First-principles data

[ωB97M-V//ωB97X-D3(BJ)] gaseous Rh(NH2), name: amidorhodium: Rh 4d contribution to the hole orbital after ionisation without geometry relaxation = 100 %, root-mean-square orbital radius r_rms of the electron removed by vertical ionization = 1.0 Å
[ωB97M-V//ωB97X-D3(BJ)] gaseous Rh(NH2)3, name: triamidorhodium: Rh 4d contribution to the hole orbital after ionisation without geometry relaxation = 73 %, Rh 5s contribution to the hole orbital after ionisation without geometry relaxation = 15 %, N 2p contribution to the hole orbital after ionisation without geometry relaxation = 10 %, root-mean-square orbital radius r_rms of the electron removed by vertical ionization = 1.2 Å
[ωB97M-V//ωB97X-D3(BJ)] gaseous Rh(CO)2, name: dicarbonylrhodium (remark: spin-contaminated): Rh 4d contribution to the hole orbital after ionisation without geometry relaxation = 57 %, C 2s contribution to the hole orbital after ionisation without geometry relaxation = 16 %, C 2p contribution to the hole orbital after ionisation without geometry relaxation = 14 %, O 2p contribution to the hole orbital after ionisation without geometry relaxation = 6 %, contribution from outside the free atoms' occupied shells to the orbital emptied by vertical ionisation = 6 %, root-mean-square orbital radius r_rms of the electron removed by vertical ionization = 1.6 Å
[ωB97M-V//ωB97X-D3(BJ)] gaseous Rh(OMe)3, name: trimethoxorhodium: Rh 4d contribution to the hole orbital after ionisation without geometry relaxation = 72 %, O 2p contribution to the hole orbital after ionisation without geometry relaxation = 11 %, Rh 5s contribution to the hole orbital after ionisation without geometry relaxation = 11 %, root-mean-square orbital radius r_rms of the electron removed by vertical ionization = 1.4 Å
[ωB97M-V//ωB97X-D3(BJ)] gaseous Rh(allyl), name: (allyl)rhodium: Rh 4d contribution to the hole orbital after ionisation without geometry relaxation = 87 %, C 2p contribution to the hole orbital after ionisation without geometry relaxation = 7 %, Rh 5s contribution to the hole orbital after ionisation without geometry relaxation = 5 %, root-mean-square orbital radius r_rms of the electron removed by vertical ionization = 1.2 Å
[ωB97M-V//ωB97X-D3(BJ)] gaseous Rh(OMe)2, name: dimethoxorhodium: Rh 4d contribution to the hole orbital after ionisation without geometry relaxation = 78 %, Rh 5s contribution to the hole orbital after ionisation without geometry relaxation = 9 %, O 2p contribution to the hole orbital after ionisation without geometry relaxation = 6 %, root-mean-square orbital radius r_rms of the electron removed by vertical ionization = 1.2 Å
[ωB97M-V//ωB97X-D3(BJ)] gaseous RhCp(OH2), name: aqua(cyclopentadienyl)rhodium: Rh 4d contribution to the hole orbital after ionisation without geometry relaxation = 48 %, C 2p contribution to the hole orbital after ionisation without geometry relaxation = 42 %, Rh 5s contribution to the hole orbital after ionisation without geometry relaxation = 6 %, root-mean-square orbital radius r_rms of the electron removed by vertical ionization = 1.8 Å
[ωB97M-V//ωB97X-D3(BJ)] gaseous Rh(O2CH), name: (formato)rhodium: Rh 4d contribution to the hole orbital after ionisation without geometry relaxation = 96 %, O 2p contribution to the hole orbital after ionisation without geometry relaxation = 4 %, root-mean-square orbital radius r_rms of the electron removed by vertical ionization = 1.0 Å
[ωB97M-V//ωB97X-D3(BJ)] gaseous Rh(CO)3(NO), name: tricarbonyl(nitrosyl)rhodium: Rh 4d contribution to the hole orbital after ionisation without geometry relaxation = 44 %, O 2p contribution to the hole orbital after ionisation without geometry relaxation = 20 %, N 2p contribution to the hole orbital after ionisation without geometry relaxation = 12 %, C 2s contribution to the hole orbital after ionisation without geometry relaxation = 11 %, C 2p contribution to the hole orbital after ionisation without geometry relaxation = 10 %, contribution from outside the free atoms' occupied shells to the orbital emptied by vertical ionisation = 4 %